{"formula": "Li4SnS4", "sg": "I-42m", "xc": "DFT (PBEsol)", "energy of formation [eV per atom]": -0.97}
{"formula": "TiPt2Al", "sg": "P4/mmm", "xc": "EAM (force field)", "remark": "doubtful: it relaxed to a cell whose proportions differ from the given one's by over 8%", "shear modulus (Hill average) [GPa]": 46.55, "Young's modulus (Hill average) [GPa]": 128.6, "elastic constant C11 [GPa]": 256.8, "elastic constant C12 [GPa]": 128.8, "elastic constant C13 [GPa]": 159.6, "elastic constant C33 [GPa]": 214.6}
{"formula": "W₃CrB₄", "sg": "Imm2, no. 44", "case": "+1.5% [100] uniaxial strain", "xc": "MS-B86bl", "density of states within about 0.2 eV of the Fermi level [states/eV per atom]": 0.404}
{"formula": "Cd₄Zn₄Se₇Te", "sg": "Pmm2, no. 25", "xc": "evGW@r2SCAN", "computed smallest direct gap [eV]": 1.664}